When ordered ZnS0.75Te0.125Se0.125 (#6) is calculated with PBEsol, the onset energy of strong light absorption (abs. coeff. 10/μm) is 3.120 eV, the reflectance at 589 nm is 23.79 %, the 589 nm refractive index is 2.901, the 589 nm extinction coefficient is 0.098, the 193 nm refractive index is 1.970 and the 193 nm extinction coefficient is 2.360.
When Pd5Ni (C2/m) is calculated with SevenNet-0 (machine-learned potential), the compression modulus is 181 GPa.